Calculated properties

We ran PBEsol on Cl atom adsorption on the (110) surface of RuAl (Pm-3m) (unreconstructed, with the step along [1-11], on the vicinal (5 4 -1) surface with terraces 10.9 Å wide, one Cl per 10.3 Å of step, with Cl in the terrace's middle, bonded to 2 Al of the terrace and 1 Ru of the terrace) (remark: not checked against measurements; on a coarse k-mesh; may be a saddle) and found that its site energy referenced to the most favourable position at the centre of the terrace is 0.26 eV.